1. InAuTe₂ (11-20) (space group R3m), 4.5 Å film: PBEsol CBM depth below vacuum 3.99 eV
2. HfTiS4 (space group Pc), (010) surface, 18.6 Å film: revPBE CBM depth below vacuum 5.13 eV
3. BaZnF4 (space group Cmc21), (010) surface, 21.8 Å film: r²SCAN+D3(BJ)-ATM CBM depth below vacuum 2.17 eV
4. zincblende HfC (110), 10.7 Å film: LDA CBM depth below vacuum 3.36 eV
5. fluorite-type BaF₂ (111), 10.9 Å film: LDA CBM depth below vacuum 1.59 eV
6. hexagonal diamond Si (11-20) (space group P6₃/mmc), 5.7 Å film, hydrogen-capped: HSE06 CBM depth below vacuum 2.74 eV
7. Sb₂S₃, 2D slab: r2SCAN CBM depth below vacuum 4.67 eV
8. InSb-I (110), 6.9 Å film: PBE CBM depth below vacuum 4.40 eV [expt.: electron affinity = 4.59 eV (single crystal, (110) face, photoelectric threshold minus gap)]
9. HfGeO₄ (100) (space group I-4m2), 5.7 Å film: HSE06@PBE CBM depth below vacuum 3.43 eV
10. AlIn₃As₄ (010) (space group Cm), 6.3 Å film: LDA CBM depth below vacuum 4.92 eV
11. Sn₂GeSi (11-20) (space group P3m1), 6.4 Å film, hydrogen-capped: PBEsol CBM depth below vacuum 3.31 eV
12. 2H-WTe₂, 2D slab, 1 layer: HSE06@PBE CBM depth below vacuum 3.20 eV
13. chalcopyrite ZnGeP₂ (110) (space group I-42d), 5.8 Å film: PBEsol CBM depth below vacuum 5.24 eV [expt.: ZnGeP2 (I-42d): electron affinity = 3.5 eV]
14. CdZnO2 (space group P3m1), (11-20) surface, 3.4 Å film: PBEsol CBM depth below vacuum 4.45 eV
15. Al2AsBi (space group P3m1), (11-20) surface, 6.4 Å film: HSE06 CBM depth below vacuum 4.26 eV
16. CsRbH2 (space group R-3m), (11-20) surface, 4.4 Å film: WC CBM depth below vacuum 0.78 eV
17. MoWTe₄ (space group Cm), 2D slab, 3 layers: HSE06 (remark: doubtful) CBM depth below vacuum 3.71 eV
18. SnGe (11-20) (space group P6₃mc), 8.6 Å film, hydrogen-capped: PBEsol CBM depth below vacuum 3.55 eV
19. orthorhombic ZnGeN₂ (100) (space group Pna2₁), 8.3 Å film: optB88-vdW CBM depth below vacuum 4.72 eV
20. zincblende CdS (110), 6.2 Å film: PW91 CBM depth below vacuum 4.14 eV [expt.: CdS (P63mc): electron affinity = 4.5 eV (n-type)]
21. InCuSeS (010) (space group Cc), 8.0 Å film: r2SCAN CBM depth below vacuum 4.22 eV
22. Na₂SeO₄ (010) (space group Fddd), 10.4 Å film: r2SCAN CBM depth below vacuum 3.41 eV
23. Sb₂Se₂Te (space group R3m), 2D slab, 3 layers: rev-vdW-DF2 (remark: doubtful) CBM depth below vacuum 5.61 eV
24. CdLi₄P₂ (11-20) (space group R-3m), 10.9 Å film: PBE CBM depth below vacuum 3.38 eV